Calculated properties

Compound & Space group & Case & Theory & Remark & Result \\
\hline
Ba2 Ge1 O6 Zr1 & P4/mmm, no. 123 & - & rigid-ion Morse (force field) & - & shear modulus (Hill average) 107.1 GPa; Young's modulus (Hill average) 268.5 GPa; elastic constant C11 316.9 GPa; elastic constant C12 102.1 GPa; elastic constant C13 115.6 GPa; elastic constant C33 339.6 GPa \\
Al2 Ga1 P2 Sb1 & I$\bar{4}$m2, no. 119 & - & DFT-r2SCAN & - & lowest optical phonon at the zone centre (negative if imaginary) 87.95 cm⁻¹; mean lattice thermal conductivity at 300 K 30.21 W/(m K); lattice thermal conductivity across the c axis at 300 K 35.01 W/(m K); mean lattice thermal conductivity at 300 K with a single isotope of each element 31.20 W/(m K) \\
In6NP2As3 & P3m1 & +2% biaxial strain in the (0001) plane & N12 & - & theoretical band gap 0.00 eV \\
As1 Br2 Cd2 S4 Sb1 & Cm, no. 8 & - & r2SCAN+rVV10+SOC & - & formation energy -0.68 eV/atom \\
As4 Br3 Cl1 Se4 & Cm, no. 8 & - & PET-MAD-S 1.6+D3(BJ) (machine-learned potential) & without LO-TO splitting & highest zone-center phonon 271 cm-1 \\
As2 Be1 Ge2 Mg1 P2 & C2, no. 5 & - & DFT-HSE06 & doubtful: it includes the strain energy of another functional's geometry & energy of mixing from MgBeGe2P4 and MgBeGe2As4 in the I-4 structure 5.6 meV/atom \\
Lu2 S2 Te1 & P$\bar{3}$m1, no. 164 & - & PET-OMat-S (machine-learned potential) & without LO-TO splitting & highest zone-center phonon 281 cm-1 \\
Au2HgSnTe4 & I-42m & - & DFT-PBEsol & - & volume 32.5 Å³/atom \\
Bi1 Li1 O1 Se1 & P4/nmm, no. 129 & - & r2SCAN+D3(BJ) & - & lowest optical phonon at the zone centre (negative if imaginary) 39.30 cm⁻¹ \\
Al1 Ba3 F1 O4 & I4/mcm, no. 140 & - & DFT-HSE06 & - & theoretical band gap 5.48 eV \\
Mo1 O8 W3 & Pmm2, no. 25 & - & PET-OMAD-S+D3(BJ) (machine-learned potential) & - & volume 11.3 Å³/atom \\
Au1 Ga1 Sn1 Zr1 & P$\bar{1}$, no. 2 & - & LDA (VWN) & - & density of states within about 0.4 eV of the Fermi level 0.445 states/eV per atom \\
Ag4 Cl5 Na1 & I4/mmm, no. 139 & - & DFT-HSE06 & - & theoretical smallest direct gap 3.928 eV \\
As2 Hg3 In3 P1 Se3 & Cm, no. 8 & +3% (010) biaxial strain & PET-MAD-S 1.6 (machine-learned potential) & - & volume 29.4 Å³/atom \\
Ba2 Ir1 O4 & I4/mmm, no. 139 & (110)-plane biaxial strain: +1%, cell clamped out of plane & LAK & - & density of states within about 0.2 eV of the Fermi level 0.520 states/eV per atom \\
Au1 Bi1 In1 & F$\bar{4}$3m, no. 216 & - & DFT (LDA) & - & density of states within about 0.2 eV of the Fermi level 0.585 states/eV per atom; mean Fermi velocity 8.168 10⁵ m/s \\